Simulation summary

Compound; Space group; Theory; Remark; Heat of formation [eV atom⁻¹]
WReS2Se2; P-6m2; DFT (LDA); doubtful: it includes the strain energy of another functional's geometry; -0.6
trigonal HfNbCN; No. 156; PET-OMAD-S (machine-learned potential); -; -1.2
hexagonal AgAuGa2O4; No. 187; MACE-MPA-0 (machine-learned potential); -; -1.3
hexagonal WMo2N3; No. 194; PET-MAD-S 1.6 (machine-learned potential); -; -0.4
tetragonal Mn2AuZn; No. 123; DFT-PBEsol; -; 0.1
hexagonal InGaSe2; No. 187; MACE-MPA-0+D3(BJ) (machine-learned potential); -; -0.5
Ge3Si5; P3m1; PET-OMAD-S (machine-learned potential); -; 0.0
orthorhombic ZrNbSi4; No. 38; DFT-PBEsol; -; -0.6